Computed values

Compound  Symmetry  Theory  Result
LiDyGe  P-62m  r²SCAN  imaginary dielectric function ε_2 (interband only) at 0.5 eV 14; imaginary dielectric function ε_2 (interband only) at 0.75 eV 8.7; imaginary dielectric function ε_2 (interband only) at 1 eV 10; imaginary dielectric function ε_2 (interband only) at 1.25 eV 13; imaginary dielectric function ε_2 (interband only) at 1.5 eV 16; imaginary dielectric function ε_2 (interband only) at 2 eV 22
ScHf2CuAu2Zn3  Amm2  r²SCAN  imaginary dielectric function ε_2 (interband only) at 3 eV 11; imaginary dielectric function ε_2 (interband only) at 5 eV 9.3
HfNi4Ga  F-43m  r²SCAN  imaginary dielectric function ε_2 (interband only) at 0.5 eV 108; imaginary dielectric function ε_2 (interband only) at 0.75 eV 53; imaginary dielectric function ε_2 (interband only) at 1 eV 38; imaginary dielectric function ε_2 (interband only) at 1.25 eV 35; imaginary dielectric function ε_2 (interband only) at 1.5 eV 23; imaginary dielectric function ε_2 (interband only) at 2 eV 20
CeIr2Ge2  P4/nmm  r²SCAN  imaginary dielectric function ε_2 (interband only) at 3 eV 11; imaginary dielectric function ε_2 (interband only) at 5 eV 8.9
MgPtIn4  Cmcm  r²SCAN  imaginary dielectric function ε_2 (interband only) at 0.5 eV 90; imaginary dielectric function ε_2 (interband only) at 0.75 eV 76; imaginary dielectric function ε_2 (interband only) at 1 eV 53; imaginary dielectric function ε_2 (interband only) at 1.25 eV 45; imaginary dielectric function ε_2 (interband only) at 1.5 eV 39; imaginary dielectric function ε_2 (interband only) at 2 eV 31
ordered Sr0.5Ca0.5Pd2In  P-6m2  r²SCAN  imaginary dielectric function ε_2 (interband only) at 3 eV 6.1; imaginary dielectric function ε_2 (interband only) at 5 eV 3.4
Ta2Ni9Al  P4/mmm  r²SCAN  imaginary dielectric function ε_2 (interband only) at 3 eV 23; imaginary dielectric function ε_2 (interband only) at 5 eV 7.8
VRu2Be  P4/mmm  r²SCAN  imaginary dielectric function ε_2 (interband only) at 3 eV 37; imaginary dielectric function ε_2 (interband only) at 5 eV 11